DFT results

crystal, system, method, remark, lower limit of log10 of the uptake rate on Cu(111) over that on SiO2 (250 °C), upper limit of log10 of the uptake rate on Cu(111) over that on SiO2 (250 °C)
clean Cu(111) compared with amorphous SiO2 with an OH density of 4.1 nm⁻², "initial uptake of tetrakis(tert-butoxo)hafnium after the inhibitor (dimethylamino)trimethylsilane (100 Pa; a layer with a one-molecule gap in each cell wherever it stays), p_precursor = 10 Pa", transition-state theory on optB88-vdW//r²SCAN+rVV10 (no better than guessing on published processes), "r2SCAN+rVV10 missed its lab check on sticking probabilities; first steps on ideal surfaces, not a film's selectivity; one patch of a glass that a learned potential made; the limits are for a further step that takes 1 s or no time; the slab has a lower form; this approach missed its lab check on selectivity; uptake on SiO2 may be too high", -0.5, 2.5